Simulation summary

We ran rev-vdW-DF2 on C in place of one Ir atom in the top plane of the Ir(111) surface (C relaxes off the site) (remark: metastable, as the impurity lies lower away from the site) and found that its height of C relative to the top atomic plane of the clean surface is -0.86 Å, its displacement Δr of C from its nominal lattice site is 1.78 Å, its d_min(C–Ir) is 2.00 Å, its C Bader charge is -0.50 e and its maximum relaxation distance of any host atom is 0.20 Å.
We ran DFT-r2SCAN on GaN in the P63mc structure containing 9.2×10²⁰ silicon impurities per cubic centimeter on 2.08% of the gallium lattice positions (neutral dopants on a regular lattice, r2SCAN cell of the dopant-free crystal, SOC off) (remark: not checked against measurements) and found that its Fermi energy measured from the bottom of the conduction band for rigid filling of the undoped host bands with as many electrons is 1.173 eV and its DOS at the Fermi level in the rigid-band approximation (undoped host, same electron density) is 1.7e+21 per eV per cm³.